As measured, unstrained CdSiP2 (I-42d) has a smallest direct gap of 2.71 eV (300 K, reflectance spectra). We ran OFR2 on CdSiP₂ chalcopyrite ((001) in-plane biaxial strain of +1.5%) and found that its computed minimum vertical band gap is 1.282 eV.

Experimentally, Kr (Fm-3m) has a band gap of 11.6 eV (solid, single crystal). We ran HSE12 on face-centered cubic Kr and found that its computed VBM–CBM gap is 9.1 eV.

We ran PBEsol on LiC₂S₂ (space group C2/m) and found that its directionally averaged hole effective mass (harmonic mean) is 0.716 m_0, its Voigt–Reuss–Hill shear modulus is 6.44 GPa, its Young's modulus (Voigt–Reuss–Hill average) is 17.38 GPa, its VRH Poisson's ratio is 0.349 and its speed of sound (longitudinal, polycrystalline) is 3.969 km/s.

When Hf3NbCN2 (space group Imm2) (+0.5% uniaxial strain along [001]) is calculated with r2SCAN, the a is 4.432 Å, the lattice parameter b is 4.546 Å, the unit cell dimension c is 9.149 Å, the density ρ is 12.04 g/cc, the nearest-neighbor distance averaged over all atoms is 2.204 Å and the distance from carbon to the closest atom in its first coordination shell is 2.221 Å.

When Ti₂Ge (space group I4/mcm) is calculated with PBEsol, the volume is 16 Å^3/atom.

When Ge4Se3Te (space group Pm) (-0.8% uniaxial strain along [010]) is calculated with r2SCAN+rVV10, the directionally averaged hole effective mass (harmonic mean) is 0.378 m_0, the elastic strain energy is 0.259 meV/atom and the uniaxial stress (tension positive) is -0.427 GPa.

When La₂Fe₂CoPtB₄ (space group C222) (uniaxial [001] strain of -0.75%) is calculated with vdW-DF3-opt1, the DOS near EF (about ±0.2 eV) is 0.502 states/eV per atom.

When UPtSn (space group P-62m) is calculated with HSE06, the computed VBM–CBM gap is 0.0 eV.